Simulation summary

r2SCAN+U run on HgCrF5 (C2/c) finished: mass density = 5.87 g/cm³, energy relative to competing phases = 32 meV atom⁻¹
r2SCAN meta-GGA run on trigonal MoAlSi (P3₁12) finished: mass density = 5.90 g/cm³, energy relative to competing phases = 15 meV atom⁻¹, cohesive energy of the solid = 5.03 eV atom⁻¹, N(EF) = 0.54 per eV per atom